DFT results

According to r²SCAN, B1 In2 O1 Sc6 [#225] has a ⟨q_Bader⟩(Sc) of 1.45 e, a ⟨q_Bader⟩(In) of -2.30 e, a ⟨q_Bader⟩(B) of -2.54 e and a ⟨q_Bader⟩(O) of -1.58 e.